DFT results

We ran optB88-vdW//rev-vdW-DF2 on N2H4* → NH2NH* + H* on Mo(110) precovered with 3.6 Br/nm² (in-plane cell area 1.12 nm²) (remark: the same calculation in rev-vdW-DF2 missed its lab check on clean surfaces' barriers) and found that its ETS − EIS, with the adsorbed reactant as initial state is 0.67 eV, its Ea,rev (from separately adsorbed products) is 1.66 eV and its transition-state destabilisation relative to the clean surface, both energies referenced to the gas (positive = less stable) is 0.01 eV.
We ran TASK on r²SCAN geometries on crystalline InGaZnO4 (R3m) containing 7.7×10²⁰ cm⁻³ of substitutional Ta on 6.25% of the Ga positions (periodically doped crystal, Ga and Zn segregated by layer, neutral dopants, cell held at the pristine r2SCAN size and shape, no spin-orbit interaction) (remark: the same calculation in HSE06 missed its lab check) and found that its conductivity effective mass along c (pristine host, rigid-band model, same electron density) is 0.655 m_e and its basal-plane (⊥ c) electron conductivity mass of the pristine host under equivalent rigid-band n-type doping is 0.456 m_e.
We ran PBE0-D3(BJ)//ωB97X-D3(BJ) on an intermediate in the gas-phase ligand-exchange reaction NbI5 + Al(CH3)3 → Nb(CH3)I4 + Al(CH3)2I (spin multiplicity 1, containing both the breaking and the forming bonds) (remark: not checked against measurements) and found that its ΔH_298 with respect to the isolated reactants is -60.8 kJ/mol.
We ran a collision-limit estimate on PBE0-D3(BJ) on the gas-phase reaction Sc(iPrCp)3 → Sc(iPrCp)2 + iPrCp (remark: not checked against measurements) and found that its log10 of an upper bound on the high-pressure rate constant in s⁻¹ at 200 °C is -9.3, its log10 of an upper bound on the high-pressure rate constant in s⁻¹ at 300 °C is -3.8 and its log10 of an upper bound on the high-pressure rate constant in s⁻¹ at 400 °C is 0.1.
We ran CCSD(T)//ωB97X-D3(BJ) on the reaction IrH(CO)4(g) + SiH4(g) → Ir(SiH3)(CO)4(g) + H2(g) (remark: not checked against measurements; its basis overbinds saddles with such heavy atoms, so the barrier is probably too low) and found that its H(TS) − H(separated reactants) at 298 K on the singlet (S = 0) surface is 240.7 kJ/mol.
We ran HSE06 on r²SCAN geometries on an O atom (bonded to 1 In and 2 Ga; to 1 In, 2 Ga and 1 Zn without the defect; 2.62 Å from the defect) at an O vacancy (charge +2; the missing O was bonded to 2 In and 1 Ga; nearest metals In at 2.4 Å, Ga at 2.6 Å, Ga at 2.8 Å, In at 3.0 Å and Ga at 3.2 Å) in amorphous oxide with a metal composition of In:Ga:Zn = 1:2:1 (remark: such values missed their lab check; a learned potential made the glass) and found that its C_Q(¹⁷O) is 4.63 MHz.
When polar orthorhombic (Pca21) Hf0.5Zr0.5O2 with Y on 12.5% of the cation sites and compensating vacancies on 3.12% of the O sites ((111) film at 0% biaxial strain, one quasi-random Hf14Zr14Y4O62 cell) is calculated with r²SCAN+rVV10, the ECN of Y is 6.8, the average first-shell bond length of Y is 2.288 angstrom, the ECN of Hf is 6.5, the average first-shell bond length of Hf is 2.122 angstrom, the ECN of Zr is 6.6 and the average first-shell bond length of Zr is 2.144 angstrom.
When the gas-phase dissociative ionization e⁻ + BCl2(OMe) → BCl(OMe)⁺ + Cl + 2 e⁻ is calculated with CCSD(T)//ωB97X-D3(BJ) (remark: not checked against measurements), the thermochemical threshold at 0 K is 11.71 eV.
We ran r2SCAN on interstitial Ru in ScAl7N8 [Cm] (an ordered alloy) (remark: the spin is unsure; a lower state may be missing) and found that its no. of unpaired electrons for defect charge +3 is 1, its no. of unpaired electrons for defect charge +2 is 0.0, its no. of unpaired electrons for defect charge +1 is 1, its no. of unpaired electrons for defect charge 0 is 2, its no. of unpaired electrons for defect charge -1 is 1 and its no. of unpaired electrons for defect charge -2 is 0.0.
We ran PBEsol (partly with r²SCAN force constants) + T-matrix and Boltzmann transport on a hydrogen atom occupying an oxygen lattice site (H_O) in corundum (Al2O3) (direction-averaged, defect charge +1, carrier-phonon scattering not included) (remark: the same calculation in r2SCAN missed its lab check on dopants that give free carriers; the defect's scattering is probably a little low) and found that its number density of defects degrading the 300 K lattice thermal conductivity by 10% is 1.2e+20 cm⁻³.
We ran r²SCAN+rVV10 on a C atom (in CO; bonded to O, and to Co of the surface) of reacted W(CO)6 (split into C5O5W (on Co and Si) and CO (on Co)) on pristine CoSi2(111) terminated by a complete Si–Co–Si triple layer (adsorbed at a surface density of 0.91 × 10¹⁴ per cm²) (remark: other products may be lower) and found that its internuclear distance of the carbon-oxygen bond is 1.15 angstrom, its d(C–Co_surf) is 1.73 angstrom and its Δz above the uppermost heavy atom of the adsorbate-free surface is 1.4 angstrom.
When the H-transfer step from adsorbed HCOOH to the Ir(211) surface, HCOOH* → COOH* + H* is calculated with RPBE//rev-vdW-DF2 (remark: the saddle is mainly another motion than the bond's breaking), the ETS − EIS, with the adsorbed reactant as initial state is 0.21 eV and the apparent activation barrier, referenced to the gas-phase reactant is -0.27 eV.
When the aqueous cleavage of the Si-O bond of SiH(OH)2-OSiH3 (a cluster model of hydrogen silsesquioxane) by water (helped by H3PO4) (explicit solvation by 3 further H2O, 1 mol dm⁻³ etchant, by an associative mechanism) is calculated with ωB97M-V/SMD//B3LYP-D4 (remark: this method missed its lab check; in ωB97M-V/SMD it lies below a neighboring minimum, so is no barrier from that side), the G_rel of the 1st TS (forming Si–O bond, 25 °C, zero at separated reactants) is 53.8 kJ/mol, the G(TS2) − G(separated reactants) for H transfer at 25 °C is 81.5 kJ/mol and the G_rel of the 3rd TS (Si–O bond scission with H transfer, T = 25 °C, zero at isolated reactants) is 79.1 kJ/mol.
When CH3NH* dissociation into CH3* and NH* on the Al/Sc-terminated Al3Sc(111) surface is calculated with rev-vdW-DF2, the length of the breaking C-N bond in the transition state is 2.16 angstrom, the modulus of the imaginary harmonic frequency of the transition structure on a rigid slab is 491 cm⁻¹, the transition-state net Bader charge of the adsorbate is -1.36 e and the zero-point energy correction to the forward activation energy is -0.16 eV.
We ran LAK on r²SCAN geometries on a Ga atom (bonded to 4 O at 1.81 to 1.90 Å) (the lower in coupling of 2 such) in amorphous oxide with a metal composition of In:Ga:Zn = 2:3:1 (sample 2, generated by quenching, no defect introduced) (remark: such values missed their lab check; a learned potential made the glass) and found that its ⁷¹Ga QCC (C_Q) is 15.6 MHz.
When the gas-phase reaction Al(CH3CH(CH3)O)(CH3)2 + SiH(OSiH3)3 → Al(Si(OSiH3)3)(CH3)2 + CH3CH(CH3)OH (second reactant: a molecular model of a hydride; surface modeled: silica) is calculated with ωB97X-D3(BJ) (remark: another of the model's groups binds in the highest saddle, which may lie too low), the molar entropy of the transition structure for elementary step 2 of 2 on the singlet PES relative to the separated reactants (298 K, 1 bar) is -214.5 J/(mol K) and the zero-point correction to the barrier measured from the separated reactants for step 2 of 2 on the singlet pathway is 8.4 kJ/mol.
When MoCl5 adsorbed on a full inhibitor layer of aniline (bound by aniline → C6H6N* + H*; 2.7 per nm²), less one molecule per cell, on bare (010) surface plane of NiSi (Pnma indexing, shortest cell edge along b) (A = 1.13 nm² per cell) is calculated with rev-vdW-DF2//r²SCAN+rVV10 (remark: not checked against measurements; includes a rearrangement of the surface; the slab has a lower form), the energy of molecular adsorption, with negative values meaning bound is -2.79 eV.
We ran r2SCAN on an O atom (neighbours Ga at 1.82 Å (which has 3 O), Zn at 1.94 Å (4 O), Zn at 2.02 Å (4 O); 5.92 Å from the defect) at an O vacancy holding one H (charge 0; as H on metal; the missing O was bonded to 1 Ga and 3 Zn; nearest metals Ga at 1.7 Å, Zn at 2.2 Å, Zn at 2.3 Å, Zn at 2.7 Å and Zn at 3.3 Å) in amorphous Ga-Zn oxide (Ga:Zn = 1:5) (remark: a learned potential made the glass; it may ionize in a larger cell; this form is never the stable one in HSE06) and found that its s-orbital spin population in the atom's PAW sphere is 0.005 electrons and its p contribution to the atom's net spin in its projector augmented-wave (PAW) sphere is 0.086 electrons.
When the gas-phase ion-pair formation e⁻ + InH(NMe3) → InH⁻ + NMe3⁺ + e⁻ is calculated with PBE0-D3(BJ)//ωB97X-D3(BJ) (remark: not checked against measurements), the thermochemical threshold at 0 K is 7.72 eV.
We ran r²SCAN-D4//ωB97X-D3(BJ) on gaseous BCl(NMe2)2 (name: chlorobis(dimethylamino)borane) (remark: not checked against measurements) and found that its adiabatic IP is 7.67 eV.
We ran rev-vdW-DF2//r²SCAN+rVV10 on the reaction CH3* + H* → CH4(g) (recombinative desorption) at two bonded surface atoms (Si-CH3 and Ge-H) on H-covered Si(110) surface, apart from the reacting sites (A = 1.25 nm² per surface cell) (remark: r2SCAN+rVV10 missed its lab check on barriers; a higher saddle may lie on the way) and found that its activation energy barrier (Ea) is 2.42 eV and its backward barrier from the adsorbed products is 1.33 eV.
We ran LAK ΔSCF on r²SCAN geometries on an O atom (bonded to 2 Hf at 2.11 to 2.36 Å and 3 Ti at 2.12 to 2.38 Å; 1.4 Å outside the electrode's outer plane) in a stack of TiN(111)/monoclinic HfO2(001)/TiN(111) capacitor (remark: atoms' shifts narrowly missed their lab check; one small model of the interface; the oxide's binding energies are probably too high) and found that its O 1s binding energy relative to the Fermi level, calibrated to one measured line is 531.62 eV.
We ran HSE06 on r²SCAN geometries on an O atom (bonded to 2 In and 1 Ga; 3.32 Å from the defect) at an O vacancy holding one H (charge -1; as H on metal; the missing O was bonded to 3 In and 1 Ga; nearest metals Ga at 1.3 Å, In at 1.7 Å, In at 2.6 Å, In at 2.6 Å and In at 3.7 Å) in amorphous In-Ga-O with In:Ga = 3:1 (remark: such values missed their lab check; a learned potential made the glass; metals trap two of the electrons, and in HSE06 such forms are almost never as stable as charge +1) and found that its C_Q(¹⁷O) is 4.76 MHz.
When a neutral B atom interacting with a neutral Co atom in vacuum (ΔE = E_pair − ΣE_atom, lowest electronic state identified) is calculated with scalar-relativistic PBE0 (remark: not checked against measurements), the interatomic potential at 0.35 Å is 769.7 eV, the interatomic potential at 0.4 Å is 548.9 eV, the interatomic potential at 0.45 Å is 400.9 eV, the interatomic potential at 0.5 Å is 294.7 eV, the interatomic potential at 0.6 Å is 158.9 eV and the interatomic potential at 0.7 Å is 85.65 eV.